When the gas-phase reaction WOF4(NH3) → WOF4 + NH3 is calculated with PBE0-D3(BJ), the d_reactant(W-N), leaving ligand is 2.405 Å, the summed Wiberg-Mayer bond order to the departing ligand is 0.25, the compliance-based force constant of the bond that breaks is 87 N/m, the Q_Bader(L), L = leaving ligand, reactant geometry is 0.11 e and the electronic bond dissociation energy without fragment relaxation is 124 kJ/mol.
We ran r2SCAN on an isolated 1.84 nm thick (010) slab of orthorhombic nickel monosilicide in #62 (11 layers of atoms, upper face decorated with ordered oxygen adatoms at an areal density of 3.5 nm⁻²) and found that its adsorption height of O relative to the highest film atom is 0.98 Å and its shortest O–Si adsorbate–substrate distance is 1.71 Å.
We ran PBEsol on antimony-doped GaN, rocksalt phase, doping level 4.17% of cation sites (unstressed, disorder represented by a single Ga46Sb2N48 quasirandom cell) (remark: the same calculation in r2SCAN+rVV10 missed its lab check; an electronic state is unsure; a structure has almost no gap, so the k-mesh may be too coarse) and found that its ΔE relative to wurtzite is 791.4 meV per formula unit.
When the reaction BHOC(CH3)(CHC(CH3)(O))* → BOC(CH3)(CHC(CH3)(O))* + H* on Ru(0001) is calculated with optB88-vdW//rev-vdW-DF2 (remark: the same calculation in rev-vdW-DF2 missed its lab check), the reaction barrier measured from the adsorbed reactant is 0.29 eV.
When the gas-phase dissociation (CF3)2C=CH2⁺ → CF3CCH2 + CF3⁺ (parent molecule: hexafluoroisobutene) is calculated with ωB97M-V//ωB97X-D3(BJ) (remark: not checked against measurements), the 0 K dissociation energy is 2.20 eV.
We ran HSE06 on r2SCAN geometries on 3C-SiC (F-43m) containing 1.8×10²¹ cm⁻³ of substitutional As_Si (3.7% of the Si sublattice) (periodic dopants in charge state q = 0, undoped lattice parameters from r2SCAN, w/o SOC) (remark: this method missed its lab check) and found that its Fermi level position with respect to the valence band edge (E_F − E_v) is 2.891 eV, its optical effective mass of the conduction electrons is 0.369 m₀ and its plasma energy E_p without background dielectric screening is 2.59 eV.
We ran RPBE ΔSCF on r2SCAN+rVV10 geometries on a Si atom (bonded to H and 3 Cl, and to Ir of the surface) of intact adsorbed SiHCl3 on clean (111) surface of iridium (0.98 nm⁻² coverage) (remark: its lab check passed, but had no case like this; partly dissociated, with a bond stretched by over 18%; at best metastable, as a reacted form is lower) and found that its Fermi-referenced Si 2p3/2 XPS binding energy calibrated to a single measured peak is 100.92 eV.
We ran rev-vdW-DF2 on atomic F adlayer on Mo(111) (slab cell with a surface area of 1.2 nm²) and found that its work function at a coverage of 0.8 per nm² is 4.62 eV, its mean net charge per adsorbate from Bader analysis, coverage 0.8 per nm² is -0.65 e, its work function at a coverage of 2.5 per nm² is 4.51 eV, its mean net charge per adsorbate from Bader analysis, coverage 2.5 per nm² is -0.72 e, its work function at a coverage of 5.8 per nm² is 5.23 eV and its mean net charge per adsorbate from Bader analysis, coverage 5.8 per nm² is -0.69 e.
We ran HSE06 on silicon on the nitrogen site in beta-trisilicon tetranitride (lowest formation energy configuration for each q) (remark: not checked against measurements) and found that its relaxation volume at charge +2, Fermi level at the top of the valence band is 14.7 Å^3 and its relaxation volume in charge state +2 with the Fermi level at the conduction band minimum is 19.2 Å^3.
We ran HSE06-D3(BJ)//r2SCAN+rVV10 with a CCSD(T) cluster correction on the reaction SiH2Cl2(g) → SiHCl2* + H* (dissociative adsorption) at the two atoms of one dimer (bare Si and bare Si) on otherwise Cl-covered Si(001) with a (2×1) reconstruction (in-plane supercell area 2.36 nm²) (remark: r2SCAN+rVV10 missed its lab check on barriers) and found that its activation energy with respect to the adsorbed reactant is 0.52 eV, its E_TS − E(separated reactants) is -0.15 eV, its reverse barrier is 2.17 eV and its E_a,overall (largest energy increase from any state to a later one) is 0.52 eV.
When the reaction Ru(EtCp)2 → Ru(EtCp)* + EtCp* (Ru(EtCp)2 = bis(ethylcyclopentadienyl)ruthenium) at a full inhibitor layer of benzenethiol (bound by PhSH → C6H5S* + ½ H2; 5.4 per nm²) on bare copper(111) (in-plane cell area 1.48 nm²) is calculated with optB88-vdW//r2SCAN+rVV10 (remark: not checked against measurements; a surface atom is drawn up, over an unknown barrier; from a constrained structure, not a true saddle), the energy of the transition state with respect to the separated reactants is 2.79 eV, the energy barrier with respect to the adsorbed state is 3.61 eV and the E_TS(inhibited) − E_TS(uninhibited), each at its best site is 3.02 eV.
We ran HSE06 ΔSCF on r2SCAN geometries on the nearest metal to an H on metal at an O vacancy holding one H (charge +1) in amorphous GaZnO_x (Ga/Zn = 1/1) (remark: not checked against measurements; a learned potential made the glass; some sites include a lasting rearrangement of the glass) and found that its 1σ spread of the Zn 2p core-level binding-energy shift over 4 sites where that atom is Zn is 0.13 eV.
We ran r2SCAN+rVV10 on a free-standing (-111) slab of monoclinic (P21/c) Hf0.5Zr0.5O2 with 4 cation layers (alternating Hf and Zr planes, bare surfaces) (remark: not checked against measurements) and found that its distance between cation planes 1 and 2, counting inward from the surface (average of top and bottom faces) is 3.165 Å and its distance between cation planes 2 and 3, counting inward from the surface (average of top and bottom faces) is 3.154 Å.
When a hydrogen atom occupying a phosphorus lattice site in B3 aluminium phosphide is calculated with G0W0@r2SCAN + r2SCAN relaxation energies (remark: not converged with the cell's size; not checked against measurements), the ε(0/2+) − E_v is 1.37 eV.
When an O atom (bonded to 1 In and 3 Zn; 3.95 Å from the defect) at interstitial H (charge -1; as a hydroxyl; nearest metals Zn at 2.4 Å, Zn at 2.5 Å, Zn at 2.5 Å, Ga at 2.7 Å and In at 2.8 Å) in a-InGaZnO (In:Ga:Zn = 5:1:6) is calculated with r2SCAN (remark: such values missed their lab check; a learned potential made the glass; it may ionize in a larger cell; metals trap two of the electrons, and in HSE06 such forms are almost never as stable as charge +1; includes a lasting rearrangement of the glass; the sign means little, as η is near 1), the oxygen-17 quadrupolar coupling C_Q is -3.03 MHz and the η_Q is 0.93.
When the intrinsic stacking fault on (111) in a random diamond-cubic Ge0.917Sn0.083 alloy (no solute enrichment or depletion) is calculated with HSE06 on r2SCAN geometries (remark: the same calculation in r2SCAN missed its lab check; the cell has little or no gap), the stacking fault energy (SFE) is 64.2 mJ/m².